PBE0-D3(BJ) on r2SCAN+rVV10 geometries predicts that the reaction Y-O + H2O → Y-OH + H-O of one molecule with one Y-O bond in a-Y2Si2O7 (attack at the Y of one YO7 unit, on a typical 2.31 Å bond whose leaving O is linked to 1 Si and 2 Y at 87° and 127° to it) (remark: not checked against measurements; a learned potential made the glass; other bonds change too; the search is unsure in glasses with a metal) has an E(pre-reaction complex) − E(empty glass) − E(free molecule) of -0.19 eV.

PBE0-D3(BJ) on r2SCAN+rVV10 geometries gives the reaction Si-C + NH3 → Si-NH2 + H-C of one molecule with one Si-C bond in amorphous SiOC (9 at.% C, no H, modeled as Si42C10O64) (scission of one typical 1.89 Å bond, first shell of attacked Si: 2 O + 2 C, of departing C: 4 Si, Si–C–Si angles involving this bond 84°, 103° and 112°) (remark: not checked against measurements; the glass is a bond-switching model; other bonds change too) an E(pre-reaction complex) − E(empty glass) − E(free molecule) of 0.47 eV.